Calculations on an O atom (in C5H14NOSn; bonded to H and Sn; donating an H bond to O) of the adsorbed product of the step O-Sn(iPr)(NMe2)2* + H2O → O-Sn(iPr)(NMe2)(OH)* + HNMe2 (earlier: Sn(iPr)(NMe2)3 binds at O-H and loses NMe2 as HNMe2) on amorphous InGaZnO₄ with 6.9 OH groups/nm² (coverage 0.86 per nm²) with r2SCAN+rVV10 (remark: one small patch, and a learned potential made the glass; the surface is metastable, as it has a lower form; the product may have lower forms) yield a bond distance R(O–H) of 0.97 angstrom, a bond distance R(O–Sn) of 2.02 angstrom, a H···O distance of the donated hydrogen bond of 2.17 angstrom and a vertical offset Δz from the highest non-H atom of the pre-adsorption surface of 0.5 angstrom.

Calculations on a surface O atom (bonded to H and Si, and to Co of the adsorbate; level with the adsorbate-free surface's top heavy atom) beside the adsorbed product of the step O-H* + Co(iPr-amd)2 → O-Co(iPr-amd)* + HiPr-amd (iPr-amd = N,N'-diisopropylacetamidinato) on (101) face of alpha-cristobalite SiO₂ carrying 4.9 hydroxyls per square nanometre as single silanols (coverage 0.61 per nm²) with r2SCAN+rVV10 (remark: the product may have lower forms) yield a bond distance R(O–H) of 0.97 angstrom, a bond distance R(O–Si) of 1.66 angstrom and an O–Co(ads) bond length of 2.19 angstrom.